ordered In0.25Al0.75N (R3m, No. 160) | GW (G0W0 from r2SCAN) | theoretical widest band gap in the vicinity of the Fermi level 2.650 eV | theoretical occupied-unoccupied gap 2.650 eV
GaVO4 (Cmcm, No. 63), Sn-for-Ga substitution, 1 of 6 replaced | WC | cell spin magnetic moment 0.999 μ_B | largest atomic spin magnetic moment 0.193 μ_B
TiV2MoO10 (P4, No. 75), neutral missing O atom (next to 1 Mo), supercell size: 28 atoms | r²SCAN | cell spin magnetic moment 2 μ_B
Mg4VO5 (I4/m), (001) surface, 6.4 Å film | N12-SX (remark: not the ground state) | total magnetic moment per atom 0.3 μB/atom
ordered Sc2In0.5Ga0.5N (P-6m2, No. 187) | GGA-PBEsol | lowest optical phonon frequency at Γ (imaginary shown as negative) 71.58 cm-1
ZrCuGa (F-43m, No. 216), neutral missing Zr atom, 48-atom host supercell, chemical potentials taken from the elemental phases | OFR2 (remark: doubtful: it includes the strain energy of another functional's geometry) | E_f 4.3 eV
ordered Hf0.5Ti0.5W7 (Cmmm, No. 65), neutral missing W atom (site 3 of 6), supercell size: 32 atoms | HSEsol | D(E) averaged from about 0.4 eV below to about 0.4 eV above E_F 0.441 states/eV per atom
Li2MoOF5 (Cm, No. 8), neutral Mo-on-Li antisite, supercell size: 27 atoms | r²SCAN | mean outward NN displacement Δr around the defect -0.003 Å | maximum host-atom displacement 0.248 Å
Y2ScGa2 (P4/mbm, No. 127), neutral missing Ga atom, supercell size: 30 atoms | HSE | D(E) averaged from about 0.4 eV below to about 0.4 eV above E_F 0.552 states/eV per atom
scrutinyite (PbO2) | M05-2X (remark: doubtful) | theoretical widest band gap in the vicinity of the Fermi level 3.073 eV | theoretical occupied-unoccupied gap 3.073 eV [experiment: PbO2 (β, P42/mnm): optical gap = 1.7 eV]
MgTiCu4 (P4/mmm), neutral Ti vacancy, 24-atom cell | GGA-PBEsol | D(E) averaged from about 0.4 eV below to about 0.4 eV above E_F 0.556 states/eV per atom | spin polarization near E_F 5.03 % | largest atomic spin magnetic moment 0.288 μ_B
D022 TiAl3 (I4/mmm, No. 139), W-for-Ti substitution, 1 of 9 replaced | r²SCAN | substitution energy E_sub 0.7 eV
Ti3In2, (10-11) film, about 8 Å thick ({411} on the underlying cubic axes), with Al for the outermost In | r²SCAN (remark: doubtful) | work function φ 4.2 eV
LaCuIn2, (001) surface slab, film thickness ~11 Å, plane indexed on the ordered lattice, Cd replacing the outermost In atoms | v2-sregTM | work function φ 3.9 eV
Heusler ScCu2Ga, W-for-Sc substitution, 1 of 8 replaced | GGA-PBEsol | D(E) averaged from about 0.4 eV below to about 0.4 eV above E_F 0.311 states/eV per atom
NbSi2 (P3112, No. 151), neutral interstitial N, Si-rich environment, 27 atoms per supercell | r2SCAN+rVV10 (remark: doubtful: it includes the strain energy of another functional's geometry) | E_f 1.4 eV
Zr2S (P63/mmc, No. 194) | r2SCAN+SOC | D(E) averaged from about 0.4 eV below to about 0.4 eV above E_F 0.475 states/eV per atom
Cs4RuO4, (010) film, about 13 Å thick (on the ordered crystal's own axes) | AM05 | electron affinity (EA) 2.2 eV
Sc4Pd2NiZn (R-3m), neutral Pd vacancy, 32-atom cell | r²SCAN | mean outward NN displacement Δr around the defect -0.016 Å | maximum host-atom displacement 0.101 Å
Sc3Te4(001) surface (C2/m, No. 12), 12.6 Å slab | vdW-DF2 | D(E) averaged from about 0.2 eV below to about 0.2 eV above E_F 0.575 states/eV per atom
BaHfAs2 (R-3m, No. 166) | PET-OMat-S (machine-learned potential) | E_form -1.0 eV atom⁻¹
FeCo3Ni8 (P-31m, No. 162), Au-for-Ni substitution (next to 3 Fe and 9 Ni), 1 of 24 replaced | MS-PBEl | D(E) averaged from about 0.4 eV below to about 0.4 eV above E_F 0.925 states/eV per atom | spin polarization near E_F -64.89 % | largest atomic spin magnetic moment 2.986 μ_B
InGa3N3As (Cm) | HISS | theoretical bandgap energy 0.0 eV
PtAgBi6(11-20) surface (R-3, No. 148), 3.5 Å slab | HSE (remark: doubtful) | work function φ 4.4 eV
ZrAuIn(10-10) surface (P-62m, No. 189), 18.7 Å slab | LDA | work function φ 3.8 eV
Pb3CdSSe3(010) surface (Cm, No. 8), 4.2 Å slab | GGA-PBEsol | theoretical bandgap energy 1.8 eV
Sr2NF, (001) surface slab, ~13 Å thick, outermost F replaced by H | HISS+SOC | theoretical bandgap energy 2.2 eV
Zr8Au (I4/mmm), (100) surface, 14.3 Å film | r2SCAN+SOC | D(E) averaged from about 0.2 eV below to about 0.2 eV above E_F 1.182 states/eV per atom
Ga3AlNAs3 (Pmm2), Ti substituting for Ga (site 3 of 3), 1 in 12 | HSE | theoretical widest band gap in the vicinity of the Fermi level 0.665 eV | theoretical occupied-unoccupied gap 0.665 eV | cell spin magnetic moment 1 μ_B | largest atomic spin magnetic moment 0.671 μ_B
Rh3S8 (R-3, No. 148), neutral S self-interstitial, supercell size: 33 atoms | LDA | D(E) averaged from about 0.4 eV below to about 0.4 eV above E_F 0.380 states/eV per atom
Co3Ga2 (P4/mmm), (110) surface, 7.9 Å film | GGA-PBEsol | surface energy σ 1.9 J/m2
Cd3SnPb2As3Sb3 (Cm, No. 8) | LDA | D(E) averaged from about 0.4 eV below to about 0.4 eV above E_F 0.161 states/eV per atom | ΔE_mix vs. R3m CdSnAsSb and R3m CdPbAsSb -0.704 meV/atom